formula & space group & system & method & remark & result \\
\hline
barium lanthanum tantalum oxide Ba$_2$LaTaO$_6$ & P2$_1$/c, monoclinic & (001) surface plane, 2 O termination above LaTa, from the bulk band edges & DFT (r2SCAN) & - & CBM depth below vacuum 1.14 eV \\
cobalt gold fluoride CoAuF$_6$ & P-1, triclinic & (111) surface plane, F (out of CoAuF$_2$) termination above a half-occupied layer of F, a half-occupied layer of F, CoAuF (out of CoAuF$_2$) and 2 F, from the bulk band edges & hybrid DFT (HSE06) & - & ionisation energy 10.80 eV \\
platinum nitride PtN$_2$ & Pa-3, cubic & point defect Va$_{\mathrm{N}}$ & r²SCAN with HSE06 band edges & further charges may be stable & no-phonon line energy for hole trapping by the defect in charge state -1 1.35 eV; reorganization energy for hole capture by the q = -1 defect 0.05 eV; vertical emission energy for radiative hole capture by the -1 state 1.29 eV; emission bandwidth at 300 K for hole capture by a center of charge -1 0.12 eV \\
barium chromium tungsten oxide Ba$_3$Cr$_2$WO$_9$ & P6$_3$/mmc, hexagonal & (10-12) surface plane, a half-occupied layer of Ba termination above BaO$_2$ & r²SCAN+U & - & position of filled surface states above the valence band edge 0.24 eV; E$_{CBM}$ − E$_{SS}$ (lowest unoccupied surface state) 0.57 eV; directionally averaged tensile surface stress 0.4 N/m \\